the reaction MoBr2* → MoBr* + Br* on Mo(110) by rev-vdW-DF2 (remark: this method puts whole depositions too far uphill) -> reaction energy with each species adsorbed separately -0.09 eV
CH3CCH* dissociation to CH3CC* + H* at the (111) surface of rhodium by r2SCAN+rVV10//rev-vdW-DF2 (remark: not checked against measurements; the slab's lower magnetic state isn't used) -> reaction energy with each species adsorbed separately 0.20 eV
amorphous SiO2 with 4.1 OH per nm², reaction OH* + HCOOH → O2CH* + H2O, 1.45 nm² cell by r2SCAN+rVV10 (remark: not checked against measurements; one patch of a glass that a learned potential made; other bonds change too; the slab has a lower form) -> E(adsorbed products) − E(separated reactants) -0.47 eV, reaction energy to the fully separated products, referenced to the separated reactants 0.10 eV, ΔE_des (gaseous product) 0.57 eV
RuF(ads) → Ru(ads) + F(ads) on I-covered Ru(0001) (5.9 I atoms/nm²), cell cross-section 1.02 nm^2 by r2SCAN+rVV10//rev-vdW-DF2 (remark: this method puts whole depositions too far uphill) -> reaction energy with each species adsorbed separately 0.05 eV
amorphous Si3N4 with 4.3 NH2 and 4.3 NH per 100 Å² of surface, reaction NH2* + Si(OH)(OtBu)3 → C12H27O4Si* + NH3 (Si(OH)(OtBu)3 = tris(tert-butoxy)(hydroxy)silane), simulation cell cross-section 1.16 nm² by rev-vdW-DF2//r2SCAN+rVV10 (remark: not checked against measurements; its edge-sharing tetrahedra may be unusually reactive; one patch of a glass that a learned potential made; the slab has a lower form) -> reaction energy to the fully separated products, referenced to the separated reactants -1.35 eV, ΔEr for non-interacting reactants going to non-interacting products, with the surface annealed -1.55 eV
Si(110) surface with each topmost Si atom bonded to one F atom, etch step (*Si)SiF3 + *Si-F → *Si-*Si + SiF4(g) (SiF4 leaving, with a neighbour's F; once the site has reacted with 2 F2), supercell cross-section 1.25 nm² by rev-vdW-DF2//r2SCAN+rVV10 (remark: r2SCAN+rVV10 missed its lab check on desorption; may include the relief of strain in an etched pit) -> ΔEr (final state: separated products) -1.02 eV, E_des of the gaseous product 0.23 eV
decomposition of adsorbed Al(CH3)2Cl2 to adsorbed Al(CH3)Cl2 and adsorbed CH3 on Al/Rh-terminated RhAl(110) by optB88-vdW//rev-vdW-DF2 (remark: this method puts whole depositions too far uphill) -> reaction energy with each species adsorbed separately -0.35 eV
CCH2CHC* dissociation to CCHCHC* + H* at the (111) surface of iridium by optB88-vdW//rev-vdW-DF2 (remark: not checked against measurements) -> reaction energy with each species adsorbed separately -0.08 eV
Sc(CH3)Br2* + H* → ScBr2* + CH4* step on the (111) surface of Al3Sc with mixed Al/Sc termination by r2SCAN+rVV10//rev-vdW-DF2 (remark: this method puts whole depositions too far uphill) -> reaction energy with each species adsorbed separately 0.12 eV
the reaction TiF* → Ti* + F* on N/Ti-terminated TiN(100) by rev-vdW-DF2 (remark: this method puts whole depositions too far uphill) -> reaction energy with each species adsorbed separately 1.06 eV
conversion of adsorbed NiCl2 and adsorbed SiCl3 into adsorbed NiCl and adsorbed SiCl4 on Si-terminated NiSi2(111) by RPBE//rev-vdW-DF2 (remark: this method puts whole depositions too far uphill) -> reaction energy with each species adsorbed separately -0.17 eV
SiCl(a) → Cl(a) + Si(a) on the Mo5Si3(110) surface terminated by Si by RPBE//rev-vdW-DF2 (remark: not checked against measurements) -> reaction energy with each species adsorbed separately 0.01 eV